Simulation summary

compound & symmetry & method & shortest distance from Al to its first shell of neighbours [Å] & longest distance from Al to its first shell of neighbours [Å] \\
\hline
In3AlGaP2As3 & #6 & HSE06 & 2.443 & 2.505 \\
GaAlN2 & #8 & r2SCAN & 1.886 & 1.910 \\